DFT results

## amorphous In-Ga-Zn oxide (In:Ga:Zn = 1:4:1), Ga atom (neighbours O at 1.88, 1.95, 1.96 and 2.17 Å; H at 1.58 Å; nearest metal Ga at 3.06 Å; 1.58 Å from the defect) at an O vacancy holding one H (charge +1; as H on metal; the missing O was bonded to 1 In and 2 Ga; nearest metals Ga at 1.9 Å, In at 2.5 Å, Ga at 2.9 Å, Ga at 2.9 Å and Ga at 3.3 Å)
DFT (r2SCAN) results
remark: not checked against measurements; a learned potential made the glass; without the cell's charged background, about 0.2 eV higher per unit of positive charge; with the core hole its sign may differ
Ga 1s XPS binding energy shift (initial-state approximation) referenced to the mean of all Ga sites in the defect-free film: -0.19 eV
Ga 1s BE shift (initial state only, same atom, defective minus pristine): -0.15 eV

## Si0.5Ge0.5(100), with OH on each dimer's Si and H on its Ge, on alternate sides of the row, band of the Ge-H stretch of GeH bonded to two Ge and Si (mixed with the Ge-H stretch of GeH bonded to Ge and two Si; one mode per cell), 1.2 nm² cell
DFT-PBEsol results
remark: not checked against measurements; one random arrangement of the alloy; rough, from few k-points
in-plane infrared intensity I_x + I_y per cell: 42 km/mol